Gd$_2$NCl$_3$ (space group #15) by DFT-PBE => mass per unit volume 5.24 g/cc, formation energy with respect to competing phases 8 meV atom⁻¹, energy of cohesion 4.97 eV/atom
CuCo4S4 (space group P-42m) by DFT-r2SCAN => mass per unit volume 4.89 g/cc, energy of cohesion 4.19 eV/atom, DOS(E$_F$) 0.132 per eV per atom
GaMnNa$_3$O$_3$F$_2$ (space group #156) by r2SCAN+U => mass per unit volume 4.11 g/cc, formation energy with respect to competing phases 47 meV atom⁻¹
Mn2NiCu2 (space group I4/mmm) by DFT-r2SCAN => mass per unit volume 7.83 g/cc, formation energy with respect to competing phases 7 meV atom⁻¹, energy of cohesion 3.92 eV/atom, DOS(E$_F$) 0.36 per eV per atom
GeTeSe (space group #9) by r2SCAN+rVV10 => mass per unit volume 5.04 g/cc, formation energy with respect to competing phases 22 meV atom⁻¹, energy of cohesion 3.24 eV/atom; vs experiment: GeTeSe (β): density 5.2 g/cm³ (phase obtained by shock compression)
HfSrF$_6$ (space group #225) by DFT-r2SCAN => mass per unit volume 3.66 g/cc, energy of cohesion 5.81 eV/atom
Ni$_2$Ac$_2$O$_5$ (space group #55) by r2SCAN+U => mass per unit volume 8.92 g/cc, formation energy with respect to competing phases 49 meV atom⁻¹
Fe$_3$NbTi$_2$C (space group #141) by DFT-r2SCAN => mass per unit volume 6.72 g/cc, formation energy with respect to competing phases 43 meV atom⁻¹, energy of cohesion 5.71 eV/atom, DOS(E$_F$) 0.59 per eV per atom
iron(III) fluoride (FeF$_3$) (space group #193) by r2SCAN+U => mass per unit volume 3.32 g/cc, formation energy with respect to competing phases 254 meV atom⁻¹; vs experiment: FeF3 (hexagonal): density 3.52 g/cm³
Rh$_3$Nb$_3$Ti$_2$C (space group #193) by DFT-r2SCAN => mass per unit volume 8.69 g/cc, energy of cohesion 6.40 eV/atom, DOS(E$_F$) 0.85 per eV per atom
Fe$_2$HgSe$_4$ (space group #121) by r2SCAN+rVV10 => mass per unit volume 6.13 g/cc, energy of cohesion 3.34 eV/atom
Si$_2$B$_2$O$_7$ (space group #8) by DFT-r2SCAN => mass per unit volume 1.26 g/cc, formation energy with respect to competing phases 36 meV atom⁻¹, energy of cohesion 6.55 eV/atom